LaMnSi (space group #129) | DFT-r2SCAN (remark: doubtful: it relaxed to a cell whose proportions differ from the given one's by over 8%) | lowest Γ-point phonon frequency excluding acoustic modes (imaginary reported as negative) 102.2 cm-1
zinc aluminate spinel (space group #227), uniaxial [110] strain of -2.25%, laterally clamped | DFT-PBEsol | lowest Γ-point phonon frequency excluding acoustic modes (imaginary reported as negative) 189.2 cm-1
ZrAuCuIn (space group F-43m) | DFT-PBEsol | lowest Γ-point phonon frequency excluding acoustic modes (imaginary reported as negative) 103.6 cm-1 | electron-phonon coupling strength λ 0.495 | electron MFP at room temperature 5.243 nm
TiZr2S2Se4 (space group #12), +0.75% (010) biaxial strain | rVV10 | lowest Γ-point phonon frequency excluding acoustic modes (imaginary reported as negative) -89.69 cm-1
barium hexafluoridoplatinate(IV) (space group #166) | SevenNet-l3i5 (machine-learned potential) | lowest Γ-point phonon frequency excluding acoustic modes (imaginary reported as negative) -27.42 cm-1
MgCuO2 (space group Cmme), +1.5% uniaxial strain along [010] | SevenNet-0 (machine-learned potential) | lowest Γ-point phonon frequency excluding acoustic modes (imaginary reported as negative) 112.1 cm-1
SrAsH (space group #11) | PET-OMat-S (machine-learned potential) | lowest Γ-point phonon frequency excluding acoustic modes (imaginary reported as negative) 56.61 cm-1
In2AlP2As (space group #119) | PET-OMAD-S (machine-learned potential) | lowest Γ-point phonon frequency excluding acoustic modes (imaginary reported as negative) 53.28 cm-1 | direction-averaged lattice contribution to the thermal conductivity at room temperature 17.48 W/m-K | lattice thermal conductivity perpendicular to the c axis at room temperature 20.21 W/m-K | direction-averaged lattice contribution to the thermal conductivity at room temperature with every element isotopically pure 17.50 W/m-K